DFT results

With r2SCAN+rVV10 with HSE06 band edges, we obtain for interstitial F in α-GeSe in Pnma (in the growth that favours it most, with chemical potentials relative to the elements of -3.34 eV for F) (remark: a lower state may be missing; not checked against measurements) an E_f(q = +1, EF = E_VBM) of 0.24 eV, an E_f(q = -1, EF = E_VBM) of 1.96 eV and a formation energy (EF = Eg/2) of 0.92 eV. With r2SCAN with HSE06 band edges, we obtain for Se on O's site in ZrO2 in P42/nmc (in the growth that favours it most, with chemical potentials relative to the elements of -1.51 eV for Se and -4.72 eV for O) (remark: not checked against measurements) an E_f(q = -2, EF = E_VBM) of 14.23 eV, an E_f(q = -4, EF = E_VBM) of 24.60 eV and a formation energy (EF = Eg/2) of 3.92 eV. With r2SCAN with HSE06 band edges, we obtain for the point defect Rh(C) in beta-SiC (dopant-favourable growth limit, (Δμ_Rh, Δμ_C) = (-1.1, 0) eV with respect to the elements) (remark: not converged with the cell's size; not checked against measurements) an E_f(q = +1, EF = E_VBM) of 3.00 eV, an E_f(q = -1, EF = E_VBM) of 7.79 eV and a formation energy (EF = Eg/2) of 4.12 eV. Calculations on interstitial W in rhombohedral Sb2Te3 in R-3m (in the growth that favours it most, with chemical potentials relative to the elements of 0 eV for W) with r2SCAN+rVV10 with HSE06 band edges (remark: an unsure finite-size correction; a lower state may be missing; the defect may not keep this charge in a larger cell; not checked against measurements) yield an E_f(q = +3, EF = E_VBM) of 2.83 eV. Calculations on the point defect Ni(i) in sapphire (Al2O3) (at the chemical-potential limit giving the lowest formation energy, Δμ(Ni) = 0 eV (elemental reference)) with r2SCAN with HSE06 band edges (remark: a lower state may be missing; not checked against measurements) yield an E_f(q = +2, EF = E_VBM) of -2.86 eV, an E_f(q = +1, EF = E_VBM) of 1.79 eV, an E_f(q = 0, EF = E_VBM) of 7.60 eV, an E_f(q = -1, EF = E_VBM) of 15.53 eV, an E_f(q = -2, EF = E_VBM) of 22.51 eV and a formation energy (EF = Eg/2) of 5.25 eV. Calculations on the point defect Fe(i) in wurtzite ZnO (at the chemical-potential limit giving the lowest formation energy, Δμ(Fe) = 0 eV (elemental reference)) with r2SCAN with HSE06 band edges (remark: a lower state may be missing; not checked against measurements) yield an E_f(q = +2, EF = E_VBM) of -1.27 eV, an E_f(q = +1, EF = E_VBM) of 0.93 eV and a formation energy (EF = Eg/2) of 1.27 eV. With r2SCAN with HSE06 band edges, we obtain for the point defect H(i) in zinc-blende GeSi (at the chemical-potential limit giving the lowest formation energy, Δμ(H) = -0.71 eV (elemental reference)) (remark: not checked against measurements) an E_f(q = +1, EF = E_VBM) of 1.74 eV, an E_f(q = 0, EF = E_VBM) of 2.54 eV, an E_f(q = -1, EF = E_VBM) of 2.72 eV and a formation energy (EF = Eg/2) of 2.18 eV. With r2SCAN with HSE06 band edges, we obtain for interstitial Pd in cubic Y2O3 in Ia-3 (in the growth that favours it most, with chemical potentials relative to the elements of 0 eV for Pd) (remark: a lower state may be missing; not checked against measurements) an E_f(q = +2, EF = E_VBM) of -1.31 eV, an E_f(q = +1, EF = E_VBM) of 0.83 eV, an E_f(q = 0, EF = E_VBM) of 3.71 eV, an E_f(q = -1, EF = E_VBM) of 8.86 eV, an E_f(q = -2, EF = E_VBM) of 13.25 eV and an E_f(q = -3, EF = E_VBM) of 18.82 eV. Calculations on interstitial Mn in C in Fd-3m (in the growth that favours it most, with chemical potentials relative to the elements of -0.31 eV for Mn) with r2SCAN with HSE06 band edges (remark: a lower state may be missing; not checked against measurements) yield an E_f(q = +1, EF = E_VBM) of 13.35 eV, an E_f(q = 0, EF = E_VBM) of 15.27 eV, an E_f(q = -1, EF = E_VBM) of 18.76 eV, an E_f(q = -2, EF = E_VBM) of 23.90 eV and a formation energy (EF = Eg/2) of 15.27 eV. Calculations on the point defect Cr(Sr) in cubic TiSrO3 in Pm-3m, No. 221 (dopant-favourable growth limit, (Δμ_Cr, Δμ_Sr) = (0, -3.12) eV with respect to the elements) with r2SCAN with HSE06 band edges (remark: not checked against measurements) yield an E_f(q = +4, EF = E_VBM) of -4.67 eV, an E_f(q = +3, EF = E_VBM) of -4.17 eV, an E_f(q = +2, EF = E_VBM) of -2.77 eV, an E_f(q = +1, EF = E_VBM) of -1.65 eV, an E_f(q = 0, EF = E_VBM) of 1.48 eV and a formation energy (EF = Eg/2) of 0.02 eV. Calculations on the point defect Bi(Pb) in tetragonal TiPbO3 in P4mm, No. 99 (dopant-favourable growth limit, (Δμ_Bi, Δμ_Pb) = (0, -0.45) eV with respect to the elements) with r2SCAN with HSE06 band edges (remark: not checked against measurements) yield an E_f(q = +1, EF = E_VBM) of -1.74 eV, an E_f(q = 0, EF = E_VBM) of 1.22 eV and a formation energy (EF = Eg/2) of -0.21 eV. Calculations on the point defect Sb(B) in zinc-blende BP in F-43m, No. 216 (dopant-favourable growth limit, (Δμ_Sb, Δμ_B) = (0, -0.96) eV with respect to the elements) with r2SCAN with HSE06 band edges (remark: not converged with the cell's size; an unsure finite-size correction; not checked against measurements) yield an E_f(q = +2, EF = E_VBM) of 3.53 eV and a formation energy (EF = Eg/2) of 5.49 eV. With r2SCAN+rVV10 with HSE06 band edges, we obtain for interstitial Si in AlSb in F-43m (in the growth that favours it most, with chemical potentials relative to the elements of 0 eV for Si) (remark: a lower state may be missing; not checked against measurements) an E_f(q = +2, EF = E_VBM) of 1.68 eV, an E_f(q = +1, EF = E_VBM) of 2.46 eV, an E_f(q = 0, EF = E_VBM) of 3.48 eV, an E_f(q = -1, EF = E_VBM) of 4.99 eV, an E_f(q = -2, EF = E_VBM) of 6.46 eV and a formation energy (EF = Eg/2) of 3.33 eV. With r2SCAN with HSE06 band edges, we obtain for the point defect Si(i) in hawleyite (CdS) (at the chemical-potential limit giving the lowest formation energy, Δμ(Si) = 0 eV (elemental reference)) (remark: a lower state may be missing; not checked against measurements) an E_f(q = +1, EF = E_VBM) of 1.86 eV, an E_f(q = 0, EF = E_VBM) of 3.64 eV, an E_f(q = -1, EF = E_VBM) of 5.98 eV and an E_f(q = -2, EF = E_VBM) of 8.79 eV. With r2SCAN with HSE06 band edges, we obtain for the point defect Si(O) in wurtzite BeO in P63mc, No. 186 (dopant-favourable growth limit, (Δμ_Si, Δμ_O) = (0, -5.95) eV with respect to the elements) (remark: not converged with the cell's size; an unsure finite-size correction; not checked against measurements) an E_f(q = +6, EF = E_VBM) of -11.87 eV. Calculations on Sn on P's site in zinc-blende GaP in F-43m (in the growth that favours it most, with chemical potentials relative to the elements of 0 eV for Sn and -1.05 eV for P) with r2SCAN with HSE06 band edges (remark: not checked against measurements) yield an E_f(q = +3, EF = E_VBM) of 1.87 eV, an E_f(q = +1, EF = E_VBM) of 1.30 eV, an E_f(q = 0, EF = E_VBM) of 1.63 eV, an E_f(q = -1, EF = E_VBM) of 2.40 eV and a formation energy (EF = Eg/2) of 1.27 eV. With r2SCAN+rVV10 with HSE06 band edges, we obtain for the point defect Zr(Ge) in Ge4Se3S in P-1, No. 2 (an ordered alloy, on the 2i site with 1 S + 2 Se neighbours at a mean 2.53 Å, in the growth that favours it most, with chemical potentials relative to the elements of -4.2 eV for Zr and 0 eV for Ge) (remark: a lower state may be missing; not checked against measurements) an E_f(q = +2, EF = E_VBM) of 1.14 eV, an E_f(q = +1, EF = E_VBM) of 1.70 eV, an E_f(q = 0, EF = E_VBM) of 2.81 eV and a formation energy (EF = Eg/2) of 2.43 eV. Calculations on Se on O's site in monoclinic HfO2 in P21/c (on the 4e site with 3 Hf + 1 O neighbours at a mean 2.19 Å, in the growth that favours it most, with chemical potentials relative to the elements of 0 eV for Se and -3.38 eV for O) with r2SCAN with HSE06 band edges (remark: an unsure finite-size correction; not checked against measurements) yield an E_f(q = +6, EF = E_VBM) of -5.18 eV, an E_f(q = +5, EF = E_VBM) of -4.29 eV and an E_f(q = +4, EF = E_VBM) of -3.96 eV. With r2SCAN with HSE06 band edges, we obtain for the point defect Gd(In) in Al7InN8 in Cm, No. 8 (ordered alloy, μ(Gd) = -3.45 eV, μ(In) = 0 eV, with μ = 0 for each pure element) (remark: the guest's 4f shell is frozen; not checked against measurements) an E_f(q = 0, EF = E_VBM) of 1.92 eV and a formation energy (EF = Eg/2) of 1.92 eV. With r2SCAN with HSE06 band edges, we obtain for interstitial Ti in beta-MoSi2 in P6222 (in the growth that favours it most, with chemical potentials relative to the elements of -1.24 eV for Ti) (remark: an unsure finite-size correction; a lower state may be missing; the defect may not keep this charge in a larger cell; not checked against measurements) an E_f(q = +3, EF = E_VBM) of 8.42 eV. With hybrid DFT (HSE06), we obtain for the point defect Si(i) in zinc-blende ZnSe in F-43m, No. 216 (Δμi = 0 for all elements, relative to the elemental phases) (remark: a lower state may be missing; the guest may have taken a host atom's site; not checked against measurements) an E_f(q = +4, EF = E_VBM) of 0.27 eV. With r2SCAN with HSE06 band edges + a hydrogenic model with r2SCAN's band mass, we obtain for Be on Ga's site in CuAu-ordered GaAlAs2 in P-4m2 (an ordered alloy, in the growth that favours it most, with chemical potentials relative to the elements of -0.1 eV for Be and -0.6 eV for Ga) (remark: not checked against measurements) an E_f(q = 0, EF = E_VBM) of 0.78 eV. With r2SCAN with HSE06 band edges, we obtain for the point defect Hf(Si) in β-Si3N4 (dopant-favourable growth limit, (Δμ_Hf, Δμ_Si) = (-2.99, -1.6) eV with respect to the elements) (remark: an unsure finite-size correction; not checked against measurements) an E_f(q = -3, EF = E_VBM) of 17.99 eV and an E_f(q = -4, EF = E_VBM) of 22.97 eV. Calculations on the point defect F(i) in tetragonal rutile SnO2 (at the chemical-potential limit giving the lowest formation energy, Δμ(F) = -2.43 eV (elemental reference)) with r2SCAN with HSE06 band edges (remark: a lower state may be missing; not checked against measurements) yield an E_f(q = 0, EF = E_VBM) of 3.68 eV and an E_f(q = -1, EF = E_VBM) of 5.33 eV. Calculations on interstitial N in GeAsSe in Pnna (in the growth that favours it most, with chemical potentials relative to the elements of -1.03 eV for N) with r2SCAN+rVV10 with HSE06 band edges (remark: a lower state may be missing; the defect may not keep this charge in a larger cell; not checked against measurements) yield an E_f(q = -2, EF = E_VBM) of 6.97 eV. Calculations on Si on O's site in β-Ga2O3 in C2/m (on the 4i site with 3 Ga neighbours at a mean 1.87 Å, in the growth that favours it most, with chemical potentials relative to the elements of -2.33 eV for Si and -3.37 eV for O) with r2SCAN with HSE06 band edges (remark: a lower state may be missing; an unsure finite-size correction; not checked against measurements) yield an E_f(q = +4, EF = E_VBM) of -6.68 eV and an E_f(q = +3, EF = E_VBM) of -2.90 eV. With r2SCAN with HSE06 band edges, we obtain for the point defect In(Zr) in ZrHfO4 in P-1, No. 2 (chemically ordered alloy, growth conditions giving the lowest formation energy, Δμ(In) = -2.98 eV, Δμ(Zr) = -9.04 eV with respect to elemental In and Zr) (remark: not checked against measurements) an E_f(q = +1, EF = E_VBM) of 1.43 eV, an E_f(q = -1, EF = E_VBM) of 2.93 eV and a formation energy (EF = Eg/2) of 0.24 eV. With r2SCAN with HSE06 band edges, we obtain for the point defect Br(Ge) in GeSi3 in P-4m2, No. 115 (chemically ordered alloy, growth conditions giving the lowest formation energy, Δμ(Br) = -1.15 eV, Δμ(Ge) = 0 eV with respect to elemental Br and Ge) (remark: the defect may not keep this charge in a larger cell; not checked against measurements) an E_f(q = +2, EF = E_VBM) of 3.66 eV. Calculations on the point defect Sn(W) in 2H-WSe2 in P63/mmc, No. 194 (dopant-favourable growth limit, (Δμ_Sn, Δμ_W) = (-0.58, -1.09) eV with respect to the elements) with r2SCAN+rVV10 with HSE06 band edges (remark: not checked against measurements) yield an E_f(q = +1, EF = E_VBM) of 3.55 eV, an E_f(q = 0, EF = E_VBM) of 3.67 eV, an E_f(q = -1, EF = E_VBM) of 4.24 eV, an E_f(q = -2, EF = E_VBM) of 5.31 eV and a formation energy (EF = Eg/2) of 3.49 eV. With r2SCAN with HSE06 band edges + a hydrogenic model with r2SCAN's band mass, we obtain for the point defect P(Si) in B20 RuSi (dopant-favourable growth limit, (Δμ_P, Δμ_Si) = (-0.76, -0.77) eV with respect to the elements) (remark: an unsure finite-size correction; not checked against measurements) an E_f(q = 0, EF = E_VBM) of 0.79 eV. Calculations on the point defect Se(N) in hexagonal GaN (dopant-favourable growth limit, (Δμ_Se, Δμ_N) = (-1.11, -1.03) eV with respect to the elements) with r2SCAN with HSE06 band edges (remark: not converged with the cell's size; not checked against measurements) yield an E_f(q = +1, EF = E_VBM) of 0.29 eV and a formation energy (EF = Eg/2) of 1.89 eV. With r2SCAN with HSE06 band edges + a polaron self-interaction correction, we obtain for the point defect Y(B) in Al7BN8 in Cm, No. 8 (chemically ordered alloy, growth conditions giving the lowest formation energy, Δμ(Y) = -1.6 eV, Δμ(B) = -0.43 eV with respect to elemental Y and B) (remark: the host itself is unstable; the chemical potentials are unsure; not converged with the cell's size; not checked against measurements) an E_f(q = +1, EF = E_VBM) of -1.17 eV.